Computed values

formula; space group; system; theory; remark; result
amorphous TiSi2O6; -; one Ne atom; r2SCAN+rVV10; "not checked against measurements; a learned potential made the glass; in some cells counted from a lower form of the glass"; "activation energy for diffusion, from the most stable site to the top of the easiest path through the glass (median of 5 cells) 0.52 eV; median ZPE-corrected diffusion barrier over 5 cells, from the most stable site to the highest point of the easiest path through the amorphous network 0.54 eV"
Ni(tmeda)Cl2* + Al(C2H5)2* → Ni(tmeda)Cl* + Al(C2H5)2Cl* on the Al-terminated NiAl(100) surface; -; tmeda: tetramethylethylenediamine; optB88-vdW//rev-vdW-DF2; this method puts whole depositions too far uphill; reaction energy at infinite separation of the adsorbed species -0.09 eV
gaseous ZrF2(OH); -; name: difluoro(hydroxo)zirconium; binary-encounter-Bethe (BEB) theory on G0W0 levels//ωB97X-D3(BJ); not checked against measurements; "σ_ion (total, electron impact, 8 eV) 0.0796 Å²; σ_ion (total, electron impact, 10 eV) 0.373 Å²; σ_ion (total, electron impact, 12 eV) 0.628 Å²; σ_ion (total, electron impact, 15 eV) 1.21 Å²; σ_ion (total, electron impact, 20 eV) 2.92 Å²; σ_ion (total, electron impact, 30 eV) 5.39 Å²"
ZrC; Fm-3m; dissolved Na, rich limits set by the pure elements or spontaneous vacancies, ignoring other compounds; r²SCAN; this method missed its lab check; "activation energy for Zr-vacancy-mediated diffusion at equilibrium under Zr-rich conditions, referenced to the most stable site 9.91 eV; C-rich equilibrium activation enthalpy of diffusion via V_Zr, with its most stable site as the zero of energy 8.77 eV"
amorphous indium-gallium oxide (2:1 In:Ga); -; "In atom (bonded to 5 O; to 6 O without the defect; 3.32 Å from the defect) at interstitial H (charge -1; as H on metal; nearest metals In at 1.7 Å, In at 2.7 Å, In at 2.9 Å, In at 3.3 Å and In at 3.4 Å)"; r²SCAN; "such values missed their lab check, which had only other elements; a learned potential made the glass; usually not the lowest form at this charge; includes a lasting rearrangement of the glass"; "C_Q (e²qQ/h) of ¹¹⁵In 314 MHz; η_Q 0.47"
amorphous indium-zinc oxide (1:2 In:Zn); -; "In atom (bonded to 5 O; 3.14 Å from the defect) at interstitial H (charge -1; as a hydroxyl; nearest metals Zn at 2.4 Å, Zn at 2.5 Å, In at 2.9 Å, Zn at 3.0 Å and In at 3.1 Å)"; LAK on r2SCAN geometries; "such values missed their lab check, which had only other elements; a learned potential made the glass; it may ionize in a larger cell; metals trap two of the electrons, and in HSE06 such forms are almost never as stable as charge +1; includes a lasting rearrangement of the glass"; C_Q (e²qQ/h) of ¹¹⁵In 241 MHz
m-HfO2; -; Nb(Hf)–F(O), charge -1, spin 1/2, on the O site with 3 Hf at a mean 2.08 Å, about C1 symmetry, nucleus: Hf with 6 O at 2.04 to 2.20 Å and 1 F at 2.22 Å, 3.58 Å from the atom with the most spin; PBEsol on HSE06 geometries; "hardly checked against measurements for such a metal; this charge is never the stable one; the isotropic part lacks core polarization"; "Hf-177 isotropic HFCC 8.25 MHz; dipolar ¹⁷⁷Hf hyperfine coupling constant T (A∥ = a_iso + 2T) 0.29 MHz"
short-circuited TiN(111)/AlN(0001)/TiN(111) capacitor with a wurtzite film and Ti-terminated electrodes; -; 8 cation planes thick, rock-salt TiN strained to fit the film, abrupt single-domain model, with 1/3 N removed for each outermost cation at its top interface, polarized away from the top interface, planes counted from the interface that the polarization points away from; r2SCAN+rVV10; not checked against measurements; "LDOS at E_F (cation plane 1) 0.086 per eV per cation; LDOS at E_F (cation plane 2) 0.0032 per eV per cation; LDOS at E_F (cation plane 3) 0.00031 per eV per cation; LDOS at E_F (cation plane 4) 3.3e-05 per eV per cation; LDOS at E_F (cation plane 5) 2.6e-05 per eV per cation; LDOS at E_F (cation plane 6) 0.00015 per eV per cation"
amorphous InGaZnO4; -; reaction Ga-O + H2O → Ga-OH + H-O of one molecule with one Ga-O bond, at one 1.87 Å bond picked as typical, with the attacked Ga bonded to 5 O, and the leaving O to 1 Ga, 2 Zn and 1 In at angles of 103°, 106° and 131° to the bond; r2SCAN on r2SCAN+rVV10 geometries; "barely checked against measurements; a learned potential made the glass; other bonds change too; probably about 0.2 eV too low, to judge by coupled cluster on molecules; the search is unsure in glasses with a metal; the attacked bond doesn't fully break"; energy of the transition state with respect to the separated reactants (free molecule and glass) 1.15 eV
cubic Y2O3; -; V(O)–Ge(Y), charge -3, on the Y site with 6 O at 2.25 to 2.33 Å, atom: O with 1 Ge at 1.94 Å and 3 Y at 2.20 to 2.30 Å, 1.9 Å from the defect; HSE06 ΔSCF on r2SCAN geometries; such values missed their lab check; O 1s BE shift vs. pristine crystal -0.63 eV
β-Si3N4; -; point defect Tc(Si), net spin 2 μB at charge +1 and 1 μB at charge 0; DD-r2SCAN + one-dimensional multiphonon theory with HSE06 coupling; such values missed their lab check badly, and real capture can be far faster; σ_p(T = 300 K) for direct multiphonon capture of a hole at a defect of charge 0 5.6e-22 cm²
clean AlN(11-20) surface; -; neutral Sn atom on Al's site, 1.07 nm² cell; HSE06-D3(BJ)//r2SCAN+rVV10; "its k-points omit Γ, so the gap may be too wide; the reference has a trapped carrier, so it depends on that one's depth"; "calculated gap of the thin slab with its surface states (with Sn in the fifth atomic layer) 0.81 eV; highest occupied level of the slab (with Sn in the fifth atomic layer, relative to vacuum) -3.30 eV; lowest unoccupied level of the slab (with Sn in the fifth atomic layer, relative to vacuum) -2.49 eV"
monoclinic ZrO2; -; point defect H(O), threefold O site, charge +1, no free-carrier scattering, averaged over directions; HSE06 (partly with r2SCAN force constants) + T-matrix and Boltzmann transport; "the same calculation in r2SCAN missed its lab check on dopants that give free carriers; the defect's scattering is probably a little low; the host's anharmonic force constants fit less well than usual"; defect concentration at which κ_latt(300 K) is 10% below its defect-free value 1.9e+20 cm^-3
hydroxylated α-Al2O3(1-102), with 4.1 terminal OH and 4.1 bridging OH per nm²; -; intact adsorbed pyridine, coverage 0.82 per nm²; r2SCAN on r2SCAN+rVV10 geometries; -; ΔE_vac (adsorbate-covered minus adsorbate-free surface) -0.72 eV
5-fold site on the GaF3(01-12) surface; -; ligand transfer F* + Al(C2H5)3 → C2H5* + AlF(C2H5)2, which hands C2H5 to a top Ga atom (originally bonded to 5 F), 2.01 nm² cell; transition-state theory on HSE06-D3(BJ)//r2SCAN+rVV10; "r2SCAN+rVV10 missed its lab check on barriers; a lower path may exist; the products lie above the transition state"; "log10(k/s⁻¹) from the adsorbed state at 150 °C 6.2; log10(k/s⁻¹) from the adsorbed state at 250 °C 7.4; log10(k/s⁻¹) from the adsorbed state at 350 °C 8.2"
otherwise H-covered 4H-SiC(000-1) with bilayer steps; -; reaction H(g) + F* → HF(g) (abstraction by a radical) at a surface Si atom at a step's edge, a neighbouring Si bears H, 2.62 nm² cell; transition-state theory on r2SCAN+rVV10; this method missed its lab check on barriers; "log10 of the rate in s⁻¹ per unoccupied site for gas-phase reactant at 1 Torr crossing the barrier at 1100 °C 0.6; log10 of the rate in s⁻¹ per unoccupied site for gas-phase reactant at 1 Torr crossing the barrier at 1350 °C 1.5; log10 of the rate in s⁻¹ per unoccupied site for gas-phase reactant at 1 Torr crossing the barrier at 1600 °C 2.1"
aqueous reaction of NH3 with Ti(OH)3-NHTi(OH)3 (a model cluster for the oxidised surface of titanium nitride) that breaks the Ti–N bond; -; 3 further explicit waters, etchant at 1 mol/L, a path on which the metal first binds the new group; ωB97M-V/SMD//B3LYP-D4; "this method missed its lab check; the metal has fewer neighbors than in many solids, so may react far more easily than its film; the metal may hold too few waters; ωB97M-V's barriers on metals are below measured ones; forms with a further bridge, which can be much lower, were left out"; "ΔG‡ component at 25 °C from the electronic energy in vacuum -15.8 kJ/mol; continuum solvation correction ΔΔG_solv to the free-energy barrier at 25 °C 43.3 kJ/mol; zero-point component ΔE_ZPE of the Gibbs activation energy at 25 °C -4.0 kJ/mol; thermal enthalpy component of the free energy barrier at 25 °C -0.7 kJ/mol; entropic contribution (−TΔS‡) to the Gibbs free energy of activation at 25 °C 1.9 kJ/mol"
cubic Al4Sb3As; P-43m, #215; point defect Mg(i), an ordered alloy; HSE; "a further charge may be stable; a lower state may be missing; the guest may have taken a host atom's site; this method missed its lab check"; minimum stable charge state 0.00 e
aqueous conversion of [WO2(C4H4O5)(OH)]⁻ (distorted octahedral, singlet, ligand bound by 1 alcohol O and 2 carboxyl O, protonated at carboxyl O) to [WO2(C4H4O5)(OH)]⁻ (trigonal bipyramidal, singlet, ligand bound by 1 alcohol O and 1 carboxyl O, protonated at carboxyl O); -; ligand, in any protonation state: L-malate; ωB97M-V/SMD//B3LYP-D4 with no outer waters; not checked against measurements; ΔG⦵ at 25 °C 10.2 kJ/mol
amorphous Ga-Zn oxide (Ga:Zn = 5:1); -; "Zn atom (neighbours O at 1.92, 1.92 and 1.96 Å; H at 1.62 Å; nearest metal Ga at 2.85 Å; 1.62 Å from the defect) at interstitial H (charge -1; as H on metal; nearest metals Zn at 1.6 Å, Ga at 1.8 Å, Ga at 2.7 Å, Ga at 2.8 Å and Ga at 2.8 Å)"; HSE06 on r2SCAN geometries; "such values missed their lab check; a learned potential made the glass; usually not the lowest form at this charge; the sign means little, as η is near 1"; "C_Q(⁶⁷Zn) -9.4 MHz; η_Q 0.84"
reaction NbF5* → NbF4* + F* on Si-terminated NbSi2(10-12) precovered with 3.3 N(CH3)2 per nm²; -; 1.53 nm² cell; harmonic transition-state theory on RPBE//rev-vdW-DF2; "the surface itself rearranges; the search may have missed a lower arrangement of the layer; may be too fast, as any rise to the separated fragments isn't counted"; base-10 logarithm of the reaction probability per incident gas molecule at 300 °C, if not blocked by the layer -13.1
monolayer ZrSSe on monolayer PtSe2, Se-Zr-S from the bottom, in AbC AbC stacking; -; sites lettered from the bottom, anions in capitals, strained to a common lattice; HSE06 on r2SCAN+rVV10 geometries; not checked against measurements; calculated band gap 0.98 eV
α-cristobalite SiO2(101) with 4.9 single silanols per nm²; -; "band of the O-H stretch of weakly hydrogen-bonded OH bonded to Si (the lower in wavenumber of 2 such; 4 modes per cell) at the reacting site before the step O-H* + RuCpEt(CO)2 → O-Ru(C5H5)(CO)2* + C2H6, 1.6 nm² cell"; rev-vdW-DF2; not checked against measurements; out-of-plane IR intensity per cell 66 km/mol
gaseous SiCl3(OtBu); -; name: (tert-butoxy)trichlorosilane; G0W0@ωB97X-D3(BJ)//ωB97X-D3(BJ); -; "binding energy of occupied level 7, counted from the highest, with levels of like energy grouped 12.9 eV; binding energy of occupied level 8, counted from the highest, with levels of like energy grouped 13.2 eV; binding energy of occupied level 9, counted from the highest, with levels of like energy grouped 13.6 eV; binding energy of occupied level 10, counted from the highest, with levels of like energy grouped 14.1 eV; binding energy of occupied level 11, counted from the highest, with levels of like energy grouped 14.4 eV; binding energy of occupied level 12, counted from the highest, with levels of like energy grouped 14.9 eV"
loss of one H atom from adsorbed CH2CHNH2 to the surface, forming CHCHNH2* and H*, on Al-terminated Ni2Al3(10-11); -; -; optB88-vdW//rev-vdW-DF2; not checked against measurements; reaction energy at infinite separation of the adsorbed species 0.13 eV
uncoated wurtzite-phase ZnO (10-10); -; ordered monolayer of the amine C8H19N (R-NH2 → RNH2*, R = octyl); BEEF-vdW on rev-vdW-DF2 geometries; this kind of calculation missed its lab check; coverage Γ of lowest E per molecule (tested at 2.98, 3.98 and 4.47) 2.98 molecules/nm²
Si–N bond cleavage in the silicon nitride cluster model SiF3-N(SiH3)2 by HF with acetic acid in aqueous solution; -; 3 further explicit waters, etchant at 1 mol/L, its parts already together, associative path; ωB97M-V/C-PCM//B3LYP-D4; "this method missed its lab check; another of the molecules may react from a side branch more easily; ωB97M-V's Si-N barriers are far below those from measured etch rates"; Gibbs energy of activation at 25 °C taken as the largest increase from the reactants or any preceding minimum 40.1 kJ/mol
net deposition reaction ScI3 (g) + 5⁄4 Si2H6 (g) -> ScSi (s) + 3⁄2 SiI2 (g) + 15⁄4 H2 (g); -; -; ωB97M(2) with measured sublimation enthalpies and rev-vdW-DF2's formation energy of the solid; the same calculation in ωB97M-V missed its lab check; enthalpy change of the reaction at 298 K 1.98 eV
near-interface Ge dangling bond with two Si and one Ge back-bonds at SiO2 on strain-relaxed Si0.5Ge0.5(001); -; 1.4 Å into the Si0.5Ge0.5 from interface 1, total charge 0, reaction: Ge• + H2O → Ge-OH + H; HSE; "one path at one site in one model; the released atom ends up bonded, not free; not checked against measurements"; "energy barrier from the initial state to the transition state 1.64 eV; activation energy of the reverse reaction 0.82 eV; reaction energy 0.82 eV"
aqueous-phase scission of the germanium–silicon bond in GeH(OH)2-SiH3 (a molecular model for SiGe) by the NH2O⁻ ion; -; 3 further explicit waters, etchant at 1 mol/L, associative path; ωB97M-V/SMD//B3LYP-D4; "this method missed its lab check; the change with temperature is unreliable; ωB97M-V's barriers for Ge and SiGe are far above those from measured etch rates"; "Gibbs energy of activation at 80 °C taken as the largest increase from the reactants or any preceding minimum 94.7 kJ/mol; log₁₀(k_TST/s⁻¹) per bond (80 °C, [etchant] = 1 M) -1.1"
a single Ta adatom on bare rutile TiO2(110); -; unreacted with the surface; r2SCAN+rVV10; "this method missed its lab check; rests on an intact structure that is metastable against reacting with the surface; depends on the slab's thickness"; binding energy relative to the free atom (positive = bound) 5.50 eV
rutile GeO2; -; point defect W(Ge), charge +1, 1 unpaired electron; GGA-PBEsol; -; "tungsten–oxygen distance for the 2 closest oxygen neighbors 1.94 Å; harmonic tungsten–oxygen stretch constant for the 2 closest oxygen atoms 9.6 eV/Å²; tungsten–oxygen separation for the 3rd to 6th closest neighbouring oxygen atoms 1.95 Å; radial force constant per pair for the 3rd to 6th shortest W–O distances 12.5 eV/Å²"